Simulation summary

| formula | system | method | remark | CTL (+4/+3) relative to the m-HfO<sub>2</sub> VBM [eV] | CTL (+3/+2) relative to the m-HfO<sub>2</sub> VBM [eV] |
|---|---|---|---|---|---|
| near-interfacial V_O defect containing 2 added H atoms, m-HfO<sub>2</sub>(001) on a-SiO<sub>2</sub> | distance to interface 2 = 0.5 Å, in m-HfO<sub>2</sub> | HSE06 | one site in one model; a metastable level; the passivant doesn't stay bonded at the defect; a nearby site is lower; a lower state of another sort isn't counted; includes a wider rearrangement of the stack; this method missed its lab check | 2.81 | 1.54 |